DFT results

| Formula | Space group | System | Functional | Remark | Result |
|---|---|---|---|---|---|
| Sr2RuSnO6 | I4/m | - | PBE | doubtful: it includes the strain energy of another functional's geometry | energy of formation -1.9 eV per atom |
| ordered In₀.₇₅Ga₀.₂₅Se₀.₇₅S₀.₂₅ | #156 | +2.4% biaxial strain in the (0001) plane, other dimensions held | PBE+D3(BJ) | - | lowest optical phonon at the zone centre (negative if imaginary) 17.63 cm⁻¹ |
| ordered InAs₀.₅Sb₀.₅ | #156 | - | LDA | - | energy of formation -0.1 eV per atom |
| SnSi5C4Ge2 | P3m1 | +1.2% uniaxial strain along [1-100] | LDA | - | density of states within about 0.4 eV of the Fermi level 0.157 states/eV per atom |